DFT results

With r2SCAN on HSE06 geometries, we obtain for a substitutional Ru impurity at the Hf site (Ru_Hf) in m-hafnia (charge 0, spin 1, about C1 symmetry, nucleus: O with 3 Hf at 2.08 to 2.14 Å, 2.68 Å from the atom with the most spin) (remark: in a test radical the isotropic part was over 25% off the all-electron value) a ¹⁷O hyperfine coupling (A_xx + A_yy + A_zz)/3 of -11.6 MHz and an anisotropic ¹⁷O hyperfine coupling constant b (A∥ = a + 2b) of -4.19 MHz.
With DD-PBE0 on HSE06 geometries, we obtain for the vacancy–Ge complex (v_O–Ge_Si) in alpha-quartz silicon dioxide (charge +1, spin 1/2, about C1 symmetry, nucleus: O with 1 Si at 1.61 Å and 1 Ge at 1.75 Å, 1.75 Å from the atom with the most spin, the highest in isotropic coupling's size of 3 such) (remark: this charge is never the stable one) a ¹⁷O hyperfine coupling (A_xx + A_yy + A_zz)/3 of -94.9 MHz, an anisotropic ¹⁷O hyperfine coupling constant b (A∥ = a + 2b) of -13.3 MHz, a nuclear quadrupole coupling constant of ¹⁷O of -6.57 MHz and a net unpaired spin inside the atomic Voronoi polyhedron of 0.081 electrons.
With PBEsol on HSE06 geometries, we obtain for a vacancy of Zr in HfZrO4 (space group Pc) (polar orthorhombic phase, Hf and Zr in alternate (001) planes, charge -1, spin 1/2, about C1 symmetry, nucleus: O with 1 O at 1.32 Å and 1 Hf at 2.39 Å, part of the defect and with the most spin) (remark: the state is in doubt) a ¹⁷O hyperfine coupling (A_xx + A_yy + A_zz)/3 of -25.6 MHz, an anisotropic ¹⁷O hyperfine coupling constant b (A∥ = a + 2b) of -89.4 MHz, a nuclear quadrupole coupling constant of ¹⁷O of 15.2 MHz and a net unpaired spin inside the atomic Voronoi polyhedron of 0.535 electrons.
With r2SCAN on HSE06 geometries, we obtain for a vacancy of Hf next to interstitial H in HfSiO4 (space group I41/amd) (charge 0, spin 1/2, about C1 symmetry, nucleus: O with 1 Si at 1.63 Å and 2 Hf at 2.11 to 2.29 Å, 2.82 Å from the atom with the most spin) (remark: this charge is never the stable one; in a test radical the isotropic part was over 25% off the all-electron value) a ¹⁷O hyperfine coupling (A_xx + A_yy + A_zz)/3 of -5.27 MHz and an anisotropic ¹⁷O hyperfine coupling constant b (A∥ = a + 2b) of -5.29 MHz.
With r2SCAN on HSE06 geometries, we obtain for a substitutional Cu impurity at the Ti site (Cu_Ti) in tetragonal STO (charge -1, spin 1, about C1 symmetry, nucleus: O with 1 Ti at 1.93 Å, 1 Cu at 1.97 Å and 4 Sr at 2.68 to 2.75 Å, 1.97 Å from the atom with the most spin, mean of 3 alike) (remark: some of the distortion may be the host's own; in a test radical the isotropic part was over 25% off the all-electron value) a ¹⁷O hyperfine coupling (A_xx + A_yy + A_zz)/3 of -31.7 MHz and an anisotropic ¹⁷O hyperfine coupling constant b (A∥ = a + 2b) of -13.0 MHz.
Calculations on a substitutional Fe impurity at the Al site (Fe_Al) in corundum (aluminum oxide) (charge +1, spin 1, about C1 symmetry, nucleus: O with 3 Al at 1.89 to 2.01 Å and 1 Fe at 1.91 Å, 1.91 Å from the atom with the most spin) with r2SCAN on HSE06 geometries (remark: in a test radical the isotropic part was over 25% off the all-electron value) yield a ¹⁷O hyperfine coupling (A_xx + A_yy + A_zz)/3 of -1.08 MHz and an anisotropic ¹⁷O hyperfine coupling constant b (A∥ = a + 2b) of 2.24 MHz.
With HSE06, we obtain for a substitutional Fe impurity at the Si site (Fe_Si) in sinoite (disilicon dinitride oxide) (charge 0, spin 2, about C1 symmetry, nucleus: O with 1 Si at 1.62 Å and 1 Fe at 1.77 Å, 1.77 Å from the atom with the most spin) a ¹⁷O hyperfine coupling (A_xx + A_yy + A_zz)/3 of -12.2 MHz, an anisotropic ¹⁷O hyperfine coupling constant b (A∥ = a + 2b) of 3.40 MHz, a nuclear quadrupole coupling constant of ¹⁷O of -4.28 MHz, an EFG asymmetry parameter η of 0.07, a net unpaired spin inside the atomic Voronoi polyhedron of 0.138 electrons and a N_s↑ − N_s↓ in the atom's PAW sphere of 0.006 electrons.
Calculations on an interstitial N atom (Nᵢ) in monoclinic zirconium dioxide (space group P2₁/c, monoclinic) (charge -2, spin 1/2, about C1 symmetry, nucleus: O with 4 Zr at 2.14 to 2.28 Å, 2.89 Å from the atom with the most spin) with DD-PBE0 on HSE06 geometries (remark: this charge is never the stable one) yield a ¹⁷O hyperfine coupling (A_xx + A_yy + A_zz)/3 of -4.19 MHz, an anisotropic ¹⁷O hyperfine coupling constant b (A∥ = a + 2b) of -1.63 MHz, a nuclear quadrupole coupling constant of ¹⁷O of -0.71 MHz and a net unpaired spin inside the atomic Voronoi polyhedron of 0.008 electrons.
With PBEsol on HSE06 geometries, we obtain for a vacancy of O next to interstitial H in α-quartz GeO2 (space group P3121) (charge 0, spin 1/2, about C1 symmetry, nucleus: O with 2 Ge at 1.73 to 1.79 Å, 1.79 Å from the atom with the most spin) (remark: this charge is never the stable one) a ¹⁷O hyperfine coupling (A_xx + A_yy + A_zz)/3 of -104 MHz, an anisotropic ¹⁷O hyperfine coupling constant b (A∥ = a + 2b) of -11.8 MHz, a nuclear quadrupole coupling constant of ¹⁷O of -7.05 MHz and a net unpaired spin inside the atomic Voronoi polyhedron of 0.085 electrons.
With PBEsol on HSE06 geometries, we obtain for the O–Al complex (Oᵢ–Al_Ga) in β-gallium(III) oxide (space group C2/m, monoclinic) (charge +1, spin 1/2, on the Ga site with 6 O at a mean 2.00 Å, about C1 symmetry, nucleus: O with 1 O at 1.31 Å and 2 Ga at 2.06 Å, part of the defect, 1.31 Å from the atom with the most spin) a ¹⁷O hyperfine coupling (A_xx + A_yy + A_zz)/3 of -21.3 MHz, an anisotropic ¹⁷O hyperfine coupling constant b (A∥ = a + 2b) of -66.6 MHz, a nuclear quadrupole coupling constant of ¹⁷O of -12.7 MHz and a net unpaired spin inside the atomic Voronoi polyhedron of 0.377 electrons.
With DD-PBE0 on HSE06 geometries, we obtain for F on O's site next to Li on Zn's site in InGaZnO4 (space group P2/m) (Ga and Zn ordered in rows, charge +2, spin 1, on the O site with 3 In and 1 Zn at a mean 2.12 Å, about C1 symmetry, nucleus: O with 1 Ga at 1.91 Å, 1 Li at 1.96 Å and 1 Zn at 2.03 Å, with the most spin, mean of 2 alike) a ¹⁷O hyperfine coupling (A_xx + A_yy + A_zz)/3 of -25.3 MHz, an anisotropic ¹⁷O hyperfine coupling constant b (A∥ = a + 2b) of -63.1 MHz, a nuclear quadrupole coupling constant of ¹⁷O of -13.3 MHz and a net unpaired spin inside the atomic Voronoi polyhedron of 0.830 electrons.
With r2SCAN on HSE06 geometries, we obtain for a substitutional Fe impurity at the In site (Fe_In) in cubic indium(III) oxide (charge +1, spin 2, on the In site with 6 O at a mean 2.19 Å, about C2 symmetry, nucleus: O with 1 Fe at 1.87 Å and 3 In at 2.29 to 2.39 Å, 1.87 Å from the atom with the most spin, mean of 2 alike) (remark: in a test radical the isotropic part was over 25% off the all-electron value) a ¹⁷O hyperfine coupling (A_xx + A_yy + A_zz)/3 of -6.37 MHz and an anisotropic ¹⁷O hyperfine coupling constant b (A∥ = a + 2b) of 3.94 MHz.